Computed values

| compound | space group | functional | remark | Ba3SrO4–Pb3SrO4 mixing energy (Pm-3m endmembers as reference) [meV atom⁻¹] |
|---|---|---|---|---|
| SrPb2BaO4 | P4/mmm | HSE03 | doubtful: the cell and its end members may not have kept one structure | -13.32 |
| SrPbBa2O4 | P4/mmm | DFT (LDA) | doubtful: the cell and its end members may not have kept one structure | -18.05 |